{"compound": "SrMgC4", "space_group": "C2/m", "method": "PET-OMat-S (machine-learned potential)", "remark": "doubtful: the cell and its end members may not have kept one structure", "energy of mixing from MgC2 and SrC2 in the C2/m structure [meV/atom]": -3.238}